{"compound": "Ga4TeSeS2", "space_group": "P3m1", "system": "neutral Te_{S} (site 1 of 2), 32 atoms/cell", "method": "PBE+D3(BJ)", "mean outward shift of the defect site's first shell of neighbours [Å]": 0.101, "largest shift of a host atom [Å]": 0.106}
{"compound": "RbCs2I3", "space_group": "I4/mmm", "system": "neutral Rb_{Cs}, 30 atoms/cell", "method": "GGA-PBEsol", "mean outward shift of the defect site's first shell of neighbours [Å]": -0.088, "largest shift of a host atom [Å]": 0.100}
{"compound": "Ru2ThB2", "space_group": "Fddd", "system": "neutral v_{B}, 30 atoms/cell", "method": "r2SCAN meta-GGA", "mean outward shift of the defect site's first shell of neighbours [Å]": -0.160, "largest shift of a host atom [Å]": 0.297}
{"compound": "ZnHgMg2O4", "space_group": "P4/mmm", "system": "neutral v_{O} (next to 2 Hg and 4 Mg), 32 atoms/cell", "method": "r2SCAN meta-GGA", "mean outward shift of the defect site's first shell of neighbours [Å]": -0.127, "largest shift of a host atom [Å]": 0.865}
{"compound": "Mo2Nb2CN3", "space_group": "P3m1", "system": "neutral v_{Mo} (next to 6 N), 32 atoms/cell", "method": "GGA-PBEsol", "mean outward shift of the defect site's first shell of neighbours [Å]": 0.079, "largest shift of a host atom [Å]": 0.185}
{"compound": "cubic aluminum phosphide", "system": "neutral v_{P}, 54 atoms/cell", "method": "GGA-PBE", "mean outward shift of the defect site's first shell of neighbours [Å]": -0.152, "largest shift of a host atom [Å]": 0.152}
{"compound": "ordered Hf0.25Ti1.75N", "space_group": "Amm2", "system": "neutral v_{N} (site 1 of 3), 24 atoms/cell", "method": "r2SCAN meta-GGA", "mean outward shift of the defect site's first shell of neighbours [Å]": 0.031, "largest shift of a host atom [Å]": 0.058}
{"compound": "MoNbB4", "space_group": "P6/mmm", "system": "neutral v_{Mo}, 24 atoms/cell", "method": "GGA-PBEsol", "mean outward shift of the defect site's first shell of neighbours [Å]": -0.052, "largest shift of a host atom [Å]": 0.055}
{"compound": "W2S2SeTe", "space_group": "P3m1", "system": "neutral v_{W} (next to 3 S and 3 Se), 24 atoms/cell", "method": "r²SCAN+D3(BJ)", "mean outward shift of the defect site's first shell of neighbours [Å]": 0.015, "largest shift of a host atom [Å]": 0.140}
{"compound": "ordered Sn0.5Ge0.5", "space_group": "Pmma", "system": "neutral v_{Ge}, 32 atoms/cell", "method": "r2SCAN meta-GGA", "mean outward shift of the defect site's first shell of neighbours [Å]": -0.406, "largest shift of a host atom [Å]": 0.621}
{"compound": "NbTaTiO6", "space_group": "C2/m", "system": "neutral v_{Ta} (site 2 of 2), 36 atoms/cell", "method": "GGA-PBEsol", "mean outward shift of the defect site's first shell of neighbours [Å]": 0.201, "largest shift of a host atom [Å]": 0.321}
{"compound": "Ga3InSe3S", "space_group": "P3m1", "system": "neutral Se_{In}, 32 atoms/cell", "method": "PBE+D3(BJ)", "mean outward shift of the defect site's first shell of neighbours [Å]": 0.116, "largest shift of a host atom [Å]": 0.981}
{"compound": "Zr3HfCN3", "space_group": "Amm2", "system": "neutral v_{C}, 32 atoms/cell", "method": "GGA-PBEsol", "mean outward shift of the defect site's first shell of neighbours [Å]": 0.075, "largest shift of a host atom [Å]": 0.112}
{"compound": "Al3Ga2ScN6", "space_group": "C2/m", "system": "neutral v_{Ga}, 36 atoms/cell", "method": "GGA-PBE", "mean outward shift of the defect site's first shell of neighbours [Å]": 0.109, "largest shift of a host atom [Å]": 0.120}
{"compound": "2H-SiC", "space_group": "P63mc", "system": "neutral C-on-Si antisite, 36-atom cell", "method": "GGA-PBEsol", "mean outward shift of the defect site's first shell of neighbours [Å]": -0.214, "largest shift of a host atom [Å]": 0.215}
{"compound": "CsCaBr3", "space_group": "P63/mmc", "system": "neutral Ca vacancy, 30-atom cell", "method": "r2SCAN meta-GGA", "remark": "doubtful: the cell's symmetry or starting geometry may have kept it from a lower structure", "mean outward shift of the defect site's first shell of neighbours [Å]": -0.064, "largest shift of a host atom [Å]": 0.318}
{"compound": "Ti2SiGe", "space_group": "C2/m", "system": "neutral Ge vacancy, 28-atom cell", "method": "r2SCAN meta-GGA", "remark": "doubtful: the cell's symmetry or starting geometry may have kept it from a lower structure", "mean outward shift of the defect site's first shell of neighbours [Å]": -0.041, "largest shift of a host atom [Å]": 0.210}
{"compound": "Al5PAs4", "space_group": "Cm", "system": "neutral As vacancy (site 4 of 4), 30-atom cell", "method": "GGA-PBEsol", "mean outward shift of the defect site's first shell of neighbours [Å]": -0.296, "largest shift of a host atom [Å]": 0.500}
{"compound": "K3CsIBr3", "space_group": "Pm-3m", "system": "neutral v_{K}, 32 atoms/cell", "method": "r2SCAN meta-GGA", "mean outward shift of the defect site's first shell of neighbours [Å]": 0.182, "largest shift of a host atom [Å]": 0.280}
{"compound": "ordered In1.5Al0.5O3", "space_group": "R3", "system": "neutral v_{In} (site 2 of 3), 40 atoms/cell", "method": "GGA-PBE", "mean outward shift of the defect site's first shell of neighbours [Å]": 0.178, "largest shift of a host atom [Å]": 0.383}
{"compound": "KInSn", "space_group": "F-43m", "system": "neutral Sn-on-In antisite, 24-atom cell", "method": "GGA-PBE", "mean outward shift of the defect site's first shell of neighbours [Å]": 0.010, "largest shift of a host atom [Å]": 0.051}
{"compound": "Al4Sr", "space_group": "I4/mmm", "system": "neutral v_{Sr}, 45 atoms/cell", "method": "r2SCAN meta-GGA", "mean outward shift of the defect site's first shell of neighbours [Å]": -0.032, "largest shift of a host atom [Å]": 0.060}
{"compound": "ordered FeSi0.75Ge0.25", "space_group": "R3", "system": "neutral Fe_{Si}, 32 atoms/cell", "method": "r2SCAN meta-GGA", "mean outward shift of the defect site's first shell of neighbours [Å]": -0.004, "largest shift of a host atom [Å]": 0.154}
{"compound": "rhombohedral molybdenum diboride", "system": "neutral v_{B} (site 1 of 2), 24 atoms/cell", "method": "r2SCAN meta-GGA", "mean outward shift of the defect site's first shell of neighbours [Å]": 0.100, "largest shift of a host atom [Å]": 0.104}